Q: What does r2SCAN give for an indium atom occupying a cadmium lattice site (In_{Cd}) in ordered CdTe0.5Se0.5 (space group #115) (1 in 16)?
A: The a-axis length is 4.513 Å, the unit-cell parameter c is 6.336 Å, the average distance from the impurity site to the 4 nearest atoms is 2.819 Å and the relative change in volume per atom is 0.999 %.

Q: What does PBE+D3(BJ) give for Hf6S6Te5Se (space group #157)?
A: The N(E) within ~0.4 eV of E_F is 0.256 states/eV per atom and the mixing enthalpy with respect to P-3m1 HfSSe and P-3m1 HfSTe is 2.126 meV atom⁻¹.